Sr₃Ga₂Ge₄ (space group P31m) / DFT-r2SCAN / enthalpy of formation: -0.6 eV per atom
CsLiGa₂S₂Cl₄ (space group P1) / DFT-HSE06 / calculated Eg (direct): 4.84 eV / bandgap calculated with spin–orbit coupling (SOC): 4.74 eV / density: 2.85 g/cm^3 / energy relative to the most stable decomposition products: 25 meV/atom
BaGaSi₅ (space group Pnma) / DFT-PBEsol / bulk modulus B: 76 GPa
CsYHf₂O₆ (space group P-4) / r²SCAN0 / magnetic moment per atom: 0.0 Bohr magnetons per atom